DFT results

Within PBE+D3, a neutral vacancy on the silicon sublattice in ZnMgSiO4 [I2_12_12_1] (28-site supercell) is found to have a net spin moment of the cell of 4 μB and a largest spin moment on one atom of 0.809 μB. A copper-for-nickel substitution in Ni2SbPS6 [P31m] (x_Cu = 25%) was studied in rev-vdW-DF2, where its net spin moment of the cell equals 1.056 μB and its largest spin moment on one atom equals 0.444 μB. Within LDA, a lead-for-lithium substitution in ilmenite NbLiO3 (1 in every 8 substituted) is found to have a net spin moment of the cell of 0.941 μB and a largest spin moment on one atom of 0.275 μB. Within PBE+D3(BJ), Cu substituting for Mg in MgCdZnO3 [P3m1] (under -1% of biaxial strain in the (0001) plane, 1 in 4) is found to have a net spin moment of the cell of 1.042 μB and a largest spin moment on one atom of 0.613 μB. N substituting for O (6-fold site) in Sc2O3 [P-3m1] (5.56% N) was studied in PBEsol, where its net spin moment of the cell equals 1 μB and its largest spin moment on one atom equals 0.607 μB. An oxygen-for-nitrogen substitution (site 2 of 2) in beta-Si3N4 (1 in every 16 substituted) was studied in PBEsol (remark: doubtful), where its net spin moment of the cell equals 0.100 μB and its largest spin moment on one atom equals 0.009 μB. Within PBE+D3, a silver-for-germanium substitution in alpha-PbO2-type GeO2 (x_Ag = 12.5%) is found to have a net spin moment of the cell of 1 μB and a largest spin moment on one atom of 0.338 μB. Within SCAN, a selenium-for-bromine substitution in PdCs2Br4 [P4/mmm] (1 in every 16 substituted) is found to have a net spin moment of the cell of 1 μB and a largest spin moment on one atom of 0.494 μB. The neutral hydrogen interstitial in ordered RbBr0.5I0.5 [P4/mmm] (32-site supercell) was studied in PBEsol, where its net spin moment of the cell equals 1 μB and its largest spin moment on one atom equals 0.297 μB. Within HSE06, P substituting for S in Ga2SeS [P-6m2] (12.5% P) (remark: doubtful) is found to have a net spin moment of the cell of 0.500 μB and a largest spin moment on one atom of 0.124 μB. A neutral vacancy on the oxygen sublattice (next to 4 Mg) in ordered Mg0.4Cd0.2Zn0.4O [Cm] (30-site supercell) was studied in PBE (remark: doubtful), where its net spin moment of the cell equals 0.141 μB and its largest spin moment on one atom equals 0.007 μB. Within PBE, a neutral vacancy on the titanium sublattice (site 3 of 3) in TiSiC2 [P3m1] (36-site supercell) (remark: doubtful: the moment doesn't fit the electron count, so bands are partly filled on this k-mesh) is found to have a net spin moment of the cell of 1.333 μB and a largest spin moment on one atom of 0.162 μB.